wurtzite AlN (P63mc), C on Al's site, net spin 1 μB at charge +2 and 0 μB at charge +1 by HSE → trap level E<sub>t</sub> − E<sub>v</sub> (1+/2+) 0.32 eV, trap depth E<sub>c</sub> − E<sub>t</sub> (1+/2+) 5.27 eV